{"compound": "non-crystalline InGaZnO4", "system": "12 O atoms (those within 4 Å of the defect) at interstitial H (charge -1; as H on metal; nearest metals Zn at 1.7 Å, In at 1.9 Å, Zn at 2.4 Å, In at 3.1 Å and Ga at 3.5 Å)", "method": "r²SCAN", "remark": "not checked against measurements; a learned potential made the glass; usually not the lowest form at this charge; without the cell's charged background, about 0.2 eV higher per unit of positive charge", "average initial-state O 1s BE shift vs. the same atoms in the defect-free cell [eV]": -0.23}